Simulation summary

At the r2SCAN ΔSCF on HSE06 geometries level, a Si atom (bonded to 1 H at 1.46 Å and 3 O at 1.60 to 1.63 Å; 4.3 Å into the amorphous SiO2 from the interface) in a stack of SiO2 on Si(110) (remark: atoms' shifts narrowly missed their lab check; one small model of the interface; the frozen core made Si's shifts 12% too large in test molecules; includes this model's interface dipole) shows a core-level Si 2p binding-energy shift (relative to the mean line inside the Si) of 3.22 eV.

At the PBEsol ΔSCF on r2SCAN geometries level, substitutional Re (Re_Si) in diamond cubic silicon (charge -1, atom: Si with 1 Re at 2.34 Å and 3 Si at 2.36 Å, 2.3 Å from the defect) (remark: such values missed their lab check; one k-point can split like atoms by about 0.3 eV; the frozen core may make Si's shifts 10 to 20% too large) shows a core-level Si 2p binding-energy shift (relative to the perfect crystal) of -0.76 eV.

At the HSE06 ΔSCF level, a Si atom (bonded to 1 F at 1.59 Å and 3 C at 1.86 to 1.87 Å; bonded to the added F; 0.8 Å into the 4H-SiC from the interface at the Si face (0001) of 4H-SiC) at a Si dangling bond (backed by three C) with added F (charge 0; 0.1 Å into the 4H-SiC from the interface at the Si face (0001) of 4H-SiC) in a stack of atomistic model 2 of SiO2 on the basal planes of 4H-SiC (remark: atoms' shifts narrowly missed their lab check; one small model of the interface; the frozen core made Si's shifts 12% too large in test molecules) shows a core-level Si 2p binding-energy shift (relative to the same atom without the defect) of 0.96 eV.